Compound, Symmetry, Theory, Mixing energy relative to B₄P₂AsSb and B₄P₂AsBi in the Pmm2 structure [meV per atom]
B₁₂P₆As₃BiSb₂, "Pm, No. 6", DFT (PBEsol), 0.611